{"formula": "Al4RhSr", "sg": "P4/nbm", "xc": "r²SCAN", "density [g/cm³]": 3.65, "cohesive energy per atom [eV/atom]": 3.92, "total DOS at the Fermi energy [per eV per atom]": 0.561}
{"formula": "AlRbSi", "sg": "P4/nmm", "xc": "r2SCAN+rVV10", "density [g/cm³]": 2.96, "energy above the lowest-energy combination of other phases [meV atom⁻¹]": -35, "cohesive energy per atom [eV/atom]": 3.26, "total DOS at the Fermi energy [per eV per atom]": 0.16}